Computed values

Within r2SCAN meta-GGA, CsKRb2Li4Te4 in I4mm (+1.5% (001) biaxial strain, out-of-plane dimension fixed) (remark: without LO-TO splitting) is found to have a top zone-centre optical mode of 309 cm-1.

Within r2SCAN meta-GGA, Ga3AlN3Sb in Cm (on the lattice of In3AlN3Sb) (remark: without LO-TO splitting) is found to have a top zone-centre optical mode of 563 cm-1.

Within GGA-PBEsol, orthorhombic perovskite bismuth indate in Pna2_1 (remark: without LO-TO splitting) is found to have a top zone-centre optical mode of 569 cm-1.

Rh2NiIn4 in I4/mmm was studied in SevenNet-0 (machine-learned potential) (remark: without LO-TO splitting), where its top zone-centre optical mode equals 206 cm-1.

Mg2CaBN3 in P6_3/mmc (-1.5% isotropic strain within the (0001) plane) was studied in MACE-MPA-0 (machine-learned potential) (remark: without LO-TO splitting), where its top zone-centre optical mode equals 1781 cm-1.

BaMgO2 in P3121 was studied in HSE06 hybrid DFT (remark: without LO-TO splitting), where its top zone-centre optical mode equals 637 cm-1.

Ba3Ca3Bi2SbH3 in R32 (2 GPa) was studied in MACE-MPA-0 (machine-learned potential) (remark: without LO-TO splitting), where its top zone-centre optical mode equals 761 cm-1.

Within PET-MAD-S 1.6 (machine-learned potential), CoGe2 (cobalt digermanide) in Cmce (+1.5% isotropic strain within the (100) plane) (remark: without LO-TO splitting) is found to have a top zone-centre optical mode of 270 cm-1.